Calculations on an O atom (neighbours Ga at 1.88 Å (which has 3 O), Ga at 1.90 Å (4 O), Ga at 1.98 Å (5 O), In at 2.63 Å (6 O); 3.23 Å from the defect) at an O vacancy (charge +1; the missing O was bonded to 1 Ga and 3 Zn; nearest metals Ga at 1.6 Å, Zn at 2.0 Å, Zn at 2.7 Å, Zn at 2.8 Å and Ga at 3.6 Å) in non-crystalline InGaZnO4 with r²SCAN (remark: not checked against measurements; a learned potential made the glass; this form is never the stable one in HSE06) yield an A_iso(¹⁷O) of -22.2 MHz, a ¹⁷O hyperfine coupling A_xx (smallest-magnitude principal value) of -10.2 MHz, a ¹⁷O HFC tensor principal value of intermediate magnitude of -10.5 MHz and a largest-magnitude principal component of the oxygen-17 hyperfine interaction of -45.7 MHz.